* La2Y2Sn2O (lanthanum yttrium tin oxide) (I4/mmm, tetragonal): HSE density of states within about 0.4 eV of the Fermi energy 0.681 states/eV per atom
* TiCoSi (titanium cobalt silicide) (P-62m, hexagonal), Ti-site In (InTi), 1/9 substitution: r²SCAN unit-cell parameter a 6.003 angstrom, c-axis length 3.715 angstrom, average bond length at the dopant site (15 nearest neighbors) 2.841 angstrom, ΔV/V (per-atom volumes) 1.448 %
* In2Ga2N3As (P3m1), (11-20) surface, 5.3 Å film: r²SCAN electron affinity (EA) 4.63 eV
* Ga4PSb3 (P-43m): LDA formation enthalpy -0.15 eV atom⁻¹
* LaPSY (R3m, rhombohedral): GGA-PBEsol formation enthalpy -1.97 eV atom⁻¹
* NbTi5Si6 (niobium titanium silicide) (Immm, orthorhombic), neutral vacant Si site (VSi) (site 1 of 3), supercell size: 24 atoms: GAM density of states within about 0.4 eV of the Fermi energy 0.706 states/eV per atom
* Ti2Cr2CN3 (R-3m), (11-20) surface, 4.4 Å film: GGA-PBEsol specific surface energy 2.71 J/m^2
* Ca5AuZn4 (P4/mmm), (110) surface, 5.1 Å film: r²SCAN specific surface energy 0.65 J/m^2
* MnO8SbSn2 (Cmmm, orthorhombic), Sn-site Ga (GaSn), 1/4 substitution: PBEsol+U density of states within about 0.4 eV of the Fermi energy 0.037 states/eV per atom, spin polarisation in the vicinity of the Fermi level 97.46 %, total magnetic moment per cell 7 μB, highest spin moment of any atom 3.831 μB
* intermetallic TiV3 (Cmcm, orthorhombic), (110)-oriented surface, 9.9 Å slab: HSE calculated band gap E_g 0.00 eV
* Na3MoCl6 (sodium molybdenum chloride) (P-31c, trigonal), Mo-site Cr (CrMo), 1/4 substitution: r²SCAN unit-cell parameter a 6.835 angstrom, c-axis length 12.22 angstrom, average bond length at the dopant site (6 nearest neighbors) 2.370 angstrom, ΔV/V (per-atom volumes) -0.854 %
* MnFe3Pt (Fmm2): SevenNet-l3i5 (machine-learned potential) volume per atom 12.4 Å3/atom